| formula | space group | method | result |
|---|---|---|---|
| La3SnO | C2/m | r2SCAN+rVV10 | ρλ product along the least favorable axis 31.4 ×10⁻¹⁶ Ω m² |
| Sc2ZnAl3 | P63/mmc | r2SCAN | ρλ product along the least favorable axis 14.9 ×10⁻¹⁶ Ω m²; transport spin polarisation -7 % |
| Ir2Zn5 | C2/c | r2SCAN | ρλ product along the least favorable axis 31.6 ×10⁻¹⁶ Ω m² |
| Sc2HfAl3 | Imma | r2SCAN | ρλ product along the least favorable axis 19.9 ×10⁻¹⁶ Ω m²; transport spin polarisation 6 % |
| SrCa2Ga2Si2 | Immm | r2SCAN | ρλ product along the least favorable axis 194 ×10⁻¹⁶ Ω m² |
| Co8Ge2B3 | Pmmn | r2SCAN | ρλ product along the least favorable axis 73.7 ×10⁻¹⁶ Ω m² |
| Sc3Ni2Ag | P4/mmm | r2SCAN | ρλ product along the least favorable axis 12.3 ×10⁻¹⁶ Ω m² |
| Zn3Ta14S24 | P1 | r2SCAN | ρλ product along the least favorable axis 672 ×10⁻¹⁶ Ω m² |
| Cu2AsTe4 | P-42m | r2SCAN+rVV10 | ρλ product along the least favorable axis 28.7 ×10⁻¹⁶ Ω m² |
| Pd2GaBi | Pmmn | r2SCAN | ρλ product along the least favorable axis 16.2 ×10⁻¹⁶ Ω m² |
| Pd15PtIn4 | P4/mmm | r2SCAN | ρλ product along the least favorable axis 20.6 ×10⁻¹⁶ Ω m² |
| Y2CoRh | Amm2 | r2SCAN | ρλ product along the least favorable axis 54.9 ×10⁻¹⁶ Ω m² |
| AuGeSe | Pca21 | r2SCAN | ρλ product along the least favorable axis 30.1 ×10⁻¹⁶ Ω m² |
| Sr2Mg12Pd7 | P-6 | r2SCAN | ρλ product along the least favorable axis 24.2 ×10⁻¹⁶ Ω m² |
| CaAlSi2 | Pnma | r2SCAN | ρλ product along the least favorable axis 32.0 ×10⁻¹⁶ Ω m² |
| Pd6ZnAl3 | P21/m | r2SCAN | ρλ product along the least favorable axis 22.9 ×10⁻¹⁶ Ω m² |